First-principles data

r2SCAN+rVV10//rev-vdW-DF2 gives cyclic CH2CHCHCHCHCH adsorbed on the Si-terminated (10-11) surface of hexagonal MoSi2 (remark: the same calculation in rev-vdW-DF2 missed its lab check) a formation energy relative to CH4(g) and H2(g) of 6.46 eV.
optB88-vdW//rev-vdW-DF2 predicts that CoH(PF3) adsorbed on Al/Co-terminated CoAl(110) (remark: the same calculation in rev-vdW-DF2 missed its lab check; a ligand is bound by another atom than usual; the program warned about an electronic state; some starts fell apart, so it may be short-lived) has an E_form using solid Co and HF, PH3 and H2 gases as references of -2.46 eV.
HISS gives O at an interstitial site in amorphous In-Zn oxide (In:Zn = 1:3 at. ratio) (at a site where it rests at charge 0 as a peroxide ion, with O bonded to Zn at 1.94 Å, Zn at 2.08 Å, Zn at 2.15 Å, and O bonded to Zn at 1.99 Å, Zn at 2.14 Å, Zn at 2.29 Å, Fermi level at the conduction band minimum, against ½O2) (remark: a learned potential made the glass; not checked against measurements, and a related check on crystals missed; a single hole may be bound too weakly; one site in one model; includes a lasting rearrangement of the glass; a lower form of another sort isn't counted) a charged-state formation energy (q = -1) of 0.70 eV.
HSE06 (relaxed in HSE06) gives O at an interstitial site in amorphous In-Zn oxide (In:Zn = 1:2 at. ratio) (at a site where it rests at charge 0 as a peroxide ion, with O bonded to Zn at 1.97 Å, Zn at 2.08 Å, and O bonded to In at 2.13 Å, In at 2.23 Å, Zn at 2.42 Å, Fermi level at the conduction band minimum, against ½O2) (remark: a learned potential made the glass; not checked against measurements, and a related check on crystals missed; one site in one model) a charged-state formation energy (q = 0) of 1.14 eV, a charged-state formation energy (q = -1) of 0.91 eV and a charged-state formation energy (q = -2) of 0.29 eV.
r2SCAN+rVV10//rev-vdW-DF2 gives Pt(CH2)(CH3)(CO)2 adsorbed on Si-terminated PtSi(011) (axes b < a < c) (remark: the same calculation in rev-vdW-DF2 missed its lab check) an E_form using solid Pt and CH4, H2O and H2 gases as references of 5.07 eV.
optB88-vdW//rev-vdW-DF2 predicts that SiHBr2 adsorbed on Si-terminated NbSi2(10-12) (remark: the same calculation in rev-vdW-DF2 missed its lab check; some starts fell apart, so it may be short-lived) has a formation energy (gas-phase references: HBr, SiH4, H2) of -2.47 eV.
r2SCAN+rVV10//rev-vdW-DF2 gives W(cyclo[CCHCHCHCHCH])(C6H6) adsorbed on Si-terminated tetragonal WSi2(112) (remark: the same calculation in rev-vdW-DF2 missed its lab check) an E_form (ref. W(s), CH4(g), H2(g)) of 14.05 eV.
RPBE//rev-vdW-DF2 predicts that cyclo[CH2CH2CHCHCH]* on Al/Sc-terminated Al3Sc(111) (remark: the same calculation in rev-vdW-DF2 missed its lab check) has a formation energy relative to CH4(g) and H2(g) of 6.06 eV.
DFT-HSE06 gives the Cl_O defect in a-In-Ga-Zn-O with a cation ratio of In:Ga:Zn = 1:3:2 (fourfold O site in the pristine host with Ga at 1.82 Å and Zn at 1.99, 2.00 and 2.02 Å, EF = EC, ½Cl2 and ½O2 as references) (remark: a learned potential made the glass; not checked against measurements; one site in one model; includes a lasting rearrangement of the glass) a charged-state formation energy (q = -1) of 2.96 eV.
RPBE//rev-vdW-DF2 gives CH3CH2CH2CH adsorbed on Al/Rh-terminated RhAl(110) (remark: the same calculation in rev-vdW-DF2 missed its lab check) a formation energy relative to CH4(g) and H2(g) of 4.19 eV.
r2SCAN+rVV10//rev-vdW-DF2 gives NHN on Ru(0001) (remark: the same calculation in rev-vdW-DF2 missed its lab check) a formation energy relative to NH3(g) and H2(g) of 1.22 eV.
RPBE//rev-vdW-DF2 predicts that atomic H adsorbed on Ir(111) precovered with 2.5 (EtCp) per nm² (1.61 nm² cell) (remark: the same calculation in rev-vdW-DF2 missed its lab check on clean surfaces) has an E_f [reference species: H2(g)] of -0.23 eV.
r2SCAN+rVV10//rev-vdW-DF2 predicts that W(C2H5)Cl4 on W(110) (remark: the same calculation in rev-vdW-DF2 missed its lab check; some starts fell apart, so it may be short-lived) has an E_form using solid W and CH4, HCl and H2 gases as references of -4.57 eV.
RPBE//rev-vdW-DF2 predicts that Ta(CO)2 adsorbed on Al-terminated Al3Ta(110) (remark: the same calculation in rev-vdW-DF2 missed its lab check) has an E_form using solid Ta and CH4, H2O and H2 gases as references of 4.04 eV.
DFT-r2SCAN gives F on O's site in amorphous In-Ga oxide (In:Ga = 1:5) (at an O site originally bonded to Ga at 1.85 Å, Ga at 1.90 Å, Ga at 1.91 Å, Fermi level at the conduction band minimum, against ½F2 and ½O2) (remark: a learned potential made the glass; not checked against measurements; one site in one model) a charged-state formation energy (q = +1) of 0.44 eV and a charged-state formation energy (q = -1) of 0.93 eV.
optB88-vdW//rev-vdW-DF2 predicts that incoming H atom adsorbed on Rh(111) with 11.9 O per nm² already on the surface (1.01 nm² surface supercell) (remark: the same calculation in rev-vdW-DF2 missed its lab check on clean surfaces) has an E_f [reference species: H2(g)] of -0.07 eV and a ΔΔE_ads vs. clean surface (positive = weaker binding) of 0.39 eV.
HSE06 (relaxed in HSE06) predicts that O at an interstitial site in amorphous In-Ga-Zn oxide (In:Ga:Zn = 1:1:2 at. ratio) (at a site where it rests at charge 0 as a peroxide ion, with O bonded to Ga at 2.13 Å, Zn at 2.16 Å, In at 2.22 Å, and O bonded to Ga at 1.91 Å, Zn at 2.10 Å, Zn at 2.11 Å, Fermi level at the conduction band minimum, against ½O2) (remark: a learned potential made the glass; not checked against measurements, and a related check on crystals missed; one site in one model) has a charged-state formation energy (q = 0) of 1.20 eV and a charged-state formation energy (q = -1) of 0.57 eV.
DFT-HSE06 predicts that O-vacancy defect in a-In-Ga-Zn-O of metal composition In:Ga:Zn = 1:4:1 (atomic) (mean over 6 sites with 3 Ga around the O site, Fermi level at the conduction band minimum, against ½O2) (remark: a learned potential made the glass; not checked against measurements) has a charged-state formation energy (q = +2) of 4.09 eV.
DFT-r2SCAN gives a molecule of O2 occupying an interstice in an amorphous oxide of In and Zn in the atomic ratio 5:1 (site next to a void, relaxing at q = 0 to triplet O2 with no O–metal bonds, Fermi level at the CBM, referenced to gas-phase O2) (remark: a learned potential made the glass; not checked against measurements, and a related check on crystals missed; without dispersion; one site in one model) a charged-state formation energy (q = 0) of 1.04 eV and a charged-state formation energy (q = -1) of 1.12 eV.
RPBE//rev-vdW-DF2 predicts that SiIN(C(CH3)(NCH3))(CH3) adsorbed on Si-terminated CoSi2(111) (remark: the same calculation in rev-vdW-DF2 missed its lab check) has a formation energy, gas references CH4, NH3, SiH4, HI and H2 of 3.82 eV.
HSE06 (relaxed in HSE06) predicts that (O2)_i in amorphous In–Ga–Zn–O (In:Ga:Zn = 3:1:1) (void-edge site that at charge 0 holds triplet O2 bound end-on to In, O–In = 2.59 Å, distal O not bonded to a metal, Fermi energy at the conduction band bottom, O2 gas as reference) (remark: a learned potential made the glass; not checked against measurements, and a related check on crystals missed; without dispersion; one site in one model; includes a lasting rearrangement of the glass) has a charged-state formation energy (q = -1) of 0.65 eV and a charged-state formation energy (q = -2) of 0.46 eV.
optB88-vdW//rev-vdW-DF2 predicts that CH3NC(CH3)NCH on Co(0001) (remark: the same calculation in rev-vdW-DF2 missed its lab check) has a formation energy (gas-phase references: CH4, NH3, H2) of 3.88 eV.
RPBE//rev-vdW-DF2 predicts that SiICH3 adspecies on the Si termination of TaSi2(10-12) (remark: the same calculation in rev-vdW-DF2 missed its lab check; some starts fell apart, so it may be short-lived) has a formation energy referenced to gas-phase CH4, SiH4, HI and H2 of -0.29 eV.
DFT-HSE06 predicts that chlorine interstitial in a-InGaZnO4 (site with chloride when q = -1, Cl–Ga and Cl–Zn bond lengths 2.35 and 2.54 Å respectively, n-type limit with EF at the CBM, vs. 1/2 Cl2) (remark: a learned potential made the glass; not checked against measurements; one site in one model) has a charged-state formation energy (q = -1) of -0.58 eV.
HISS gives an interstitial O2 molecule in amorphous In-Ga-Zn oxide (In:Ga:Zn = 2:1:3) (mean over sites beside voids, Fermi level at the conduction band minimum, against O2 gas) (remark: a learned potential made the glass; not checked against measurements, and a related check on crystals missed; without dispersion) a charged-state formation energy (q = 0) of 1.63 eV, a charged-state formation energy (q = -1) of 0.40 eV and a charged-state formation energy (q = -2) of -0.69 eV.
RPBE//rev-vdW-DF2 gives CCCHCHCC adsorbed on Mo(110) (remark: the same calculation in rev-vdW-DF2 missed its lab check) a formation energy relative to CH4(g) and H2(g) of 6.72 eV.
RPBE//rev-vdW-DF2 gives Ni(CO) adspecies on the Si termination of NiSi2(111) (remark: the same calculation in rev-vdW-DF2 missed its lab check) an E_form using solid Ni and CH4, H2O and H2 gases as references of 1.07 eV.
RPBE//rev-vdW-DF2 gives Ti(HCl)(NH2)Cl3 adsorbed on N/Ti-terminated TiN(100) (remark: the same calculation in rev-vdW-DF2 missed its lab check) an E_form using solid Ti and HCl, NH3 and H2 gases as references of -6.00 eV.
HSE06 (relaxed in HSE06) predicts that the F_O defect in a-In-Ga-Zn-O with a cation ratio of In:Ga:Zn = 2:1:1 (replacing O that was bonded to In at 2.10, 2.17, 2.19 and 2.38 Å, Fermi energy at the conduction band edge, with respect to ½F2 and ½O2) (remark: a learned potential made the glass; not checked against measurements; one site in one model; the ion has left its site, so it's more like an interstitial near a neutral vacancy) has a charged-state formation energy (q = -1) of 0.64 eV.
RPBE//rev-vdW-DF2 predicts that Mo(N(CH3)2)2(NH) adsorbed on Mo/N-terminated β-Mo2N(001) (remark: the same calculation in rev-vdW-DF2 missed its lab check) has an E_form using solid Mo and CH4, NH3 and H2 gases as references of 4.74 eV.
RPBE//rev-vdW-DF2 gives Ru(CH3C(O)CC(CH3)O)(acac)2 adsorbed on Ru/Si-terminated CsCl-type RuSi(110) (acac: acetylacetonate) (remark: the same calculation in rev-vdW-DF2 missed its lab check) an E_form using solid Ru and CH4, H2O and H2 gases as references of 21.18 eV.
rev-vdW-DF2 gives SiI2OH adsorbed on Si-terminated Mo3Si(110) (remark: this method missed its lab check) a formation energy referenced to gas-phase H2O, SiH4, HI and H2 of -4.24 eV.